DFT results

With DFT (r2SCAN), we obtain for KCmS4 [P4/nbm] a mean atoms-in-molecules (AIM) basin volume for K of 21.5 Å^3, an average QTAIM atomic volume of Cm of 18.9 Å^3 and a mean atoms-in-molecules (AIM) basin volume for S of 25.9 Å^3. With r²SCAN+U+rVV10, we obtain for KWCl₆ [C2/c, monoclinic] an average QTAIM charge of K of 0.90 e, an average QTAIM charge of W of 2.38 e and an average QTAIM charge of Cl of -0.55 e. Calculations on La₃Ag₄In₇ [C2/m, monoclinic] with DFT (r2SCAN) yield a ρλ along the worst axis of 42.0 ×10⁻¹⁶ Ω m². Calculations on CuCoSe4 [P21/c] with DFT (r2SCAN) yield a copper electric field gradient (V_zz) of 0.98 ×10²¹ V/m², a quadrupole asymmetry parameter for copper of 0.90, a magnitude of C_Q(Cu) of 5.20 MHz, a highest-frequency Cu NQR line of 2.92 MHz, a cobalt electric field gradient (V_zz) of -2.14 ×10²¹ V/m² and a quadrupole asymmetry parameter for cobalt of 0.49. Calculations on BaAuO2 [P63/mmc] with DFT (r2SCAN) yield an interband part of Im ε(ω) at a photon energy of 3 eV of 0.22 and an interband part of Im ε(ω) at a photon energy of 5 eV of 4.2. With r²SCAN+rVV10, we obtain for BiSnSe [R3m, rhombohedral] a Bi 6s orbital occupancy per atom of 1.9, an E_F-referenced center of mass of the occupied Bi 6s partial DOS of -10.81 eV, a Bi 6p orbital occupancy per atom of 3.1, an E_F-referenced center of mass of the occupied Bi 6p partial DOS of -2.61 eV, a Sn 5s orbital occupancy per atom of 1.8 and an E_F-referenced center of mass of the occupied Sn 5s partial DOS of -6.58 eV. With r²SCAN+U, we obtain for In₂VF₄ [Pbam, orthorhombic] a DOS(E_F) of 0.021 per eV per atom. Calculations on Sr2GdCu2NbO8 [I4/mcm] with DFT (r2SCAN) yield an E_hull of 2 meV per atom, an E_coh of 5.79 eV atom⁻¹ and a density of 6.52 g/cm³. With DFT (r2SCAN), we obtain for Ta4C2N [R-3m] a stiffness coefficient c11 of 542 GPa, a stiffness coefficient c12 of 162 GPa, a stiffness coefficient c13 of 186 GPa, a stiffness coefficient c33 of 501 GPa, a stiffness coefficient c44 of 160 GPa and a stiffness coefficient c14 of 41.0 GPa. Calculations on Ba₃Sc₂(PO₄)₄ [P2₁/c, monoclinic] with DFT (r2SCAN) yield a stiffness coefficient c44 of 29.7 GPa, a stiffness coefficient c55 of 44.7 GPa, a stiffness coefficient c66 of 64.8 GPa, a stiffness coefficient c15 of 2.5 GPa, a stiffness coefficient c25 of 8.9 GPa and a stiffness coefficient c35 of -0.3 GPa. Calculations on Li₂PbGeSe₂S₂ [C2, monoclinic] with hybrid DFT (HSE06) yield a theoretical minimum vertical gap between the valence and conduction bands of 2.72 eV, a theoretical SOC-corrected band gap of 1.83 eV and a theoretical smallest same-k valence-to-conduction gap with SOC of 2.02 eV. With DFT (r2SCAN), we obtain for Ti₃Rh₂IrGa₃ [P-62m, hexagonal] a theoretical SOC-corrected band gap of 0.00 eV. Calculations on C₁₈H₁₂N₂O₄Zn [P-1, triclinic] with r²SCAN+rVV10 yield an in-plane electron effective mass of 16 m_0, an electron density-of-states effective mass of 8.7 m_0, a conduction-band effective DOS at 300 K of 6.4e+20 cm^-3, a splitting between the lowest and second-lowest conduction bands of 0.02 eV, a hole effective mass m_p* of 12 m_0 and a hole mass m_h along the layers of 8.9 m_0. Calculations on Ba₂PdThO₆ [Fm-3m, cubic] with DFT (r2SCAN) yield a barium electric field gradient (V_zz) of 0.00 ×10²¹ V/m², a palladium electric field gradient (V_zz) of 0.00 ×10²¹ V/m², a thorium electric field gradient (V_zz) of 0.00 ×10²¹ V/m², an oxygen electric field gradient (V_zz) of 9.29 ×10²¹ V/m², a quadrupole asymmetry parameter for oxygen of 0.00 and a magnitude of C_Q(O) of 5.75 MHz. Calculations on NaTl2CdCl5 [Cmc21] with r²SCAN+rVV10 yield a volume per atom of 27.0 Å³ per atom. Calculations on TlBa2(OH)7 [C2/c] with r²SCAN + spin-orbit coupling yield a valence-band spin splitting of 0.00 meV, a valence-band linear Rashba/Dresselhaus spin-splitting coefficient of 0.00 eV Å, a conduction-band spin splitting of 0.00 meV and a conduction band spin splitting parameter α_c of 0.00 eV Å.